Calculated properties

r²SCAN+U run on CrO6SbSn (P-31c) finished: mean atoms-in-molecules (AIM) charge on Cr = 1.89 e, mean atoms-in-molecules (AIM) charge on Sn = 2.64 e, mean atoms-in-molecules (AIM) charge on Sb = 3.08 e, mean atoms-in-molecules (AIM) charge on O = -1.27 e
r2SCAN meta-GGA run on Ce2PS (I41/amd) finished: mean atoms-in-molecules (AIM) charge on Ce = 1.63 e, mean atoms-in-molecules (AIM) charge on P = -1.80 e, mean atoms-in-molecules (AIM) charge on S = -1.46 e
r2SCAN meta-GGA run on Au7Ca2Zn12 (P-3) finished: mean atoms-in-molecules (AIM) charge on Ca = 1.46 e, mean atoms-in-molecules (AIM) charge on Au = -1.09 e, mean atoms-in-molecules (AIM) charge on Zn = 0.39 e
r²SCAN+U+rVV10 run on Cl6CrKY (C2/c) finished: mean atoms-in-molecules (AIM) charge on K = 0.88 e, mean atoms-in-molecules (AIM) charge on Y = 2.18 e, mean atoms-in-molecules (AIM) charge on Cr = 1.40 e, mean atoms-in-molecules (AIM) charge on Cl = -0.74 e
r²SCAN+U run on MnS3O9 (Cc) finished: mean atoms-in-molecules (AIM) charge on Mn = 1.67 e, mean atoms-in-molecules (AIM) charge on S = 3.51 e, mean atoms-in-molecules (AIM) charge on O = -1.36 e
r2SCAN meta-GGA run on Sr2CaAg6 (P6/mmm) finished: mean atoms-in-molecules (AIM) charge on Sr = 1.38 e, mean atoms-in-molecules (AIM) charge on Ca = 1.43 e, mean atoms-in-molecules (AIM) charge on Ag = -0.70 e
r²SCAN+U+rVV10 run on alpha-CrF4 (P42/mnm) finished: mean atoms-in-molecules (AIM) charge on Cr = 2.32 e, mean atoms-in-molecules (AIM) charge on F = -0.58 e
r2SCAN meta-GGA run on EuB2H6 (C2/m) finished: mean atoms-in-molecules (AIM) charge on Eu = 1.59 e, mean atoms-in-molecules (AIM) charge on B = 1.18 e, mean atoms-in-molecules (AIM) charge on H = -0.66 e
r²SCAN+rVV10 run on NbMoTe4 (C2/m) finished: mean atoms-in-molecules (AIM) charge on Nb = 1.23 e, mean atoms-in-molecules (AIM) charge on Mo = 0.76 e, mean atoms-in-molecules (AIM) charge on Te = -0.50 e
r2SCAN meta-GGA run on cubic H6K2Si finished: mean atoms-in-molecules (AIM) charge on K = 0.83 e, mean atoms-in-molecules (AIM) charge on Si = 2.81 e, mean atoms-in-molecules (AIM) charge on H = -0.74 e
r²SCAN+rVV10 run on P15Rb (P-1) finished: mean atoms-in-molecules (AIM) charge on Rb = 0.81 e, mean atoms-in-molecules (AIM) charge on P = -0.05 e
r2SCAN meta-GGA run on Co3S8 (R-3) finished: mean atoms-in-molecules (AIM) charge on Co = 0.75 e, mean atoms-in-molecules (AIM) charge on S = -0.28 e
r2SCAN meta-GGA run on CuF7IrNa2 (Imma) finished: mean atoms-in-molecules (AIM) charge on Na = 0.92 e, mean atoms-in-molecules (AIM) charge on Cu = 1.42 e, mean atoms-in-molecules (AIM) charge on Ir = 1.73 e, mean atoms-in-molecules (AIM) charge on F = -0.71 e
r2SCAN meta-GGA run on Ge2Pr3Ru2 (Pbcm) finished: mean atoms-in-molecules (AIM) charge on Pr = 1.34 e, mean atoms-in-molecules (AIM) charge on Ru = -1.08 e, mean atoms-in-molecules (AIM) charge on Ge = -0.92 e
r2SCAN meta-GGA run on Ba2O3Sr (Immm) finished: mean atoms-in-molecules (AIM) charge on Ba = 1.47 e, mean atoms-in-molecules (AIM) charge on Sr = 1.55 e, mean atoms-in-molecules (AIM) charge on O = -1.50 e
r2SCAN meta-GGA run on BaPtZn3 (Imma) finished: mean atoms-in-molecules (AIM) charge on Ba = 1.25 e, mean atoms-in-molecules (AIM) charge on Pt = -1.41 e, mean atoms-in-molecules (AIM) charge on Zn = 0.05 e
r2SCAN meta-GGA run on AgGa4 (Imma) finished: mean atoms-in-molecules (AIM) charge on Ag = -0.21 e, mean atoms-in-molecules (AIM) charge on Ga = 0.05 e
r²SCAN+U run on CaMnF5 (P21/c) finished: mean atoms-in-molecules (AIM) charge on Ca = 1.72 e, mean atoms-in-molecules (AIM) charge on Mn = 2.06 e, mean atoms-in-molecules (AIM) charge on F = -0.76 e
r2SCAN meta-GGA run on ZrCuSn (P63/mmc) finished: mean atoms-in-molecules (AIM) charge on Zr = 1.30 e, mean atoms-in-molecules (AIM) charge on Cu = -0.53 e, mean atoms-in-molecules (AIM) charge on Sn = -0.77 e
r2SCAN meta-GGA run on Mg8NiPt2 (Immm) finished: mean atoms-in-molecules (AIM) charge on Mg = 1.47 e, mean atoms-in-molecules (AIM) charge on Ni = -3.84 e, mean atoms-in-molecules (AIM) charge on Pt = -3.95 e
r2SCAN meta-GGA run on Ba2Pt2Zn (Fdd2) finished: mean atoms-in-molecules (AIM) charge on Ba = 1.19 e, mean atoms-in-molecules (AIM) charge on Pt = -1.20 e, mean atoms-in-molecules (AIM) charge on Zn = 0.03 e
r2SCAN meta-GGA run on HfNbZn8Zr2 (R3m) finished: mean atoms-in-molecules (AIM) charge on Hf = 1.24 e, mean atoms-in-molecules (AIM) charge on Zr = 1.12 e, mean atoms-in-molecules (AIM) charge on Nb = 0.49 e, mean atoms-in-molecules (AIM) charge on Zn = -0.50 e
r2SCAN meta-GGA run on IrK2NaO4 (I-4) finished: mean atoms-in-molecules (AIM) charge on K = 0.84 e, mean atoms-in-molecules (AIM) charge on Na = 0.89 e, mean atoms-in-molecules (AIM) charge on Ir = 1.64 e, mean atoms-in-molecules (AIM) charge on O = -1.05 e
r2SCAN meta-GGA run on HfAu4Al3 (R-3m) finished: mean atoms-in-molecules (AIM) charge on Hf = 1.79 e, mean atoms-in-molecules (AIM) charge on Au = -1.79 e, mean atoms-in-molecules (AIM) charge on Al = 1.79 e